Simulation summary

With hybrid DFT (HSE06), we obtain for the (010) surface of KLiBr2 [Cmcm] (21.7 Å film) an ionization potential (IP) of 7.39 eV.
With EAM (force field), we obtain for Ag7Pd2 [P-62m, No. 189] a stiffness matrix element C44 of 17.66 GPa, a polycrystalline Poisson's ratio ν (Hill average) of 0.375, a polycrystalline longitudinal sound velocity of 3.723 km s⁻¹, a polycrystalline shear wave velocity of 1.663 km s⁻¹ and a θD from elastic constants of 218.3 K.
Calculations on a sheet of β-TeI [C2/m] (1 layer) with HISS yield a computed Eg of 2.01 eV. In the lab, bulk TeI (β, C2/m) shows a band gap of 0.78 eV (single crystal, thermal gap from conductivity, electrical conductivity vs temperature).
With rVV10, we obtain for a 2D sheet of oxovanadium(V) phosphate [P4/nmm, No. 129] (1L nanosheet) a computed Eg of 1.57 eV.
With HSE12s, we obtain for a (010) film of Cu3GeO4 (about 11 Å thick (on the ordered crystal's own axes), with S for the outermost O) (remark: doubtful: this k-mesh is coarse for a metal) a workfunction of 5.80 eV.
Calculations on a Ga atom occupying an In lattice site (4-fold site) in In2ScS4 [Imma, No. 74] (1 of 8 replaced) with hybrid DFT (HSE06) (remark: doubtful: it includes the strain energy of another functional's geometry) yield an energy of substitution of -0.20 eV.
Calculations on CuCo2As2O8 [P-1] with r2SCAN+rVV10 yield a V/N of 11.7 Å³ per atom.
Calculations on a S atom occupying an O lattice site (site 3 of 3) in V2Y2O7 [C2/m, No. 12] (1 of 21 replaced) with DFT (PBEsol) yield a M_tot per cell of 6 μ_B and a largest single-site spin moment (m_max) of 0.964 μ_B.
With r2SCAN+rVV10, we obtain for the zinc metatitanate (010) surface [Cmc21, No. 36] (6.8 Å slab) a surface energy γ of 0.80 J m-2.
With HSE06+D3, we obtain for a 2D sheet of CdPb2I6 [P-31m, No. 162] (2 monolayers) an ionization potential (IP) of 6.82 eV.
With r2SCAN-L, we obtain for a Sb atom occupying a Hg lattice site in cubic mercury(II) telluride [F-43m, No. 216] (25% Sb doping) (remark: doubtful) an extinction coefficient at 589 nm of 1.698 and a refractive index at 193 nm of 1.224.
Calculations on a neutral Te antisite on the Al site in AlCsTe3 [P21/c, No. 14] (calculated in a cell of 40 atoms) with hybrid DFT (HSE06) yield a computed widest band gap in the vicinity of the Fermi level of 0.874 eV, a computed E_gap (HOMO-LUMO) of 0.675 eV, a M_tot per cell of 1 μ_B and a largest single-site spin moment (m_max) of 0.210 μ_B.